Computed values

## Mg3H4O (space group P-3m1), (01-13) surface
r²SCAN+rVV10 results
surface energy σ: 0.80 J/m²

## Ni₂O(SO₄) (space group No. 12)
r²SCAN results
bulk modulus B: 78 GPa

## LuCo₂Si₂ (space group No. 139)
r²SCAN results
V/N: 13.9 Å3/atom

## BeB2CN4 (space group P-6)
HSE06+D3 results
average lattice thermal conductivity without isotope scattering at 300 K from the Boltzmann transport equation using HSE06: 126.89 W/m-K